formula; system; method; remark; initial-state Bader charge of W (no core hole) [e]; net Bader charge of the core-ionized tungsten atom, core-hole charge included [e]
bare W(110); "surface W atom (bonded to H and 10 W, and to O of the adsorbate; 0.1 Å above the adsorbate-free surface's top heavy atom) beside the adsorbed product of the step H2O → OH* + H* (H2O dissociates at a bond to H), coverage 0.88 per nm²"; r2SCAN on r2SCAN+rVV10 geometries; the product may have lower forms; 0.29; -0.26